compound & system & theory & shortest center-to-ligand Si-O distance [Å] & longest center-to-ligand Si–O distance [Å] & O-Si-O bond angle (min.) [deg] & largest O–Si–O bond angle [deg] \\
\hline
gaseous Si(OH)2(OEt)⁺ & singlet, cation of: ethoxodihydroxosilicon & ωB97X-D3(BJ) & 1.550 & 1.573 & 118 & 121 \\